amorphous InGaZnO4 of low density (4.75 g/cm³), In atom (bonded to 4 O; 2.59 Å from the defect) at interstitial H (charge +1; as a hydroxyl; nearest metals In at 2.6 Å, In at 2.6 Å, Zn at 3.7 Å, Zn at 3.7 Å and Zn at 3.8 Å) | r²SCAN (remark: such values missed their lab check, which had only other elements; a learned potential made the glass; the sign means little, as η is near 1) | ¹¹⁵In NQCC (C_Q): -210 MHz | electric field gradient asymmetry parameter: 0.98